First-principles data

Formula, Space group, System, Method, Remark, Isotropic ¹⁸¹Ta hyperfine coupling a [MHz]
HfO2, Pca21, "Ta on Hf's site next to Zr on Hf's site, charge -1, spin 1, about C1 symmetry, nucleus: Ta with 7 O at 2.12 to 2.30 Å, part of the defect and with the most spin", HSE, "transition-metal guests' couplings missed their lab check; much of the isotropic part may be the PAW potential's error; the PAW potential made test molecules' isotropic parts too large; the electron may be partly the host's own; the orbital term is left out, and may be large; the isotropic part lacks core polarization; in a test radical the isotropic part was over 25% off the all-electron value", -446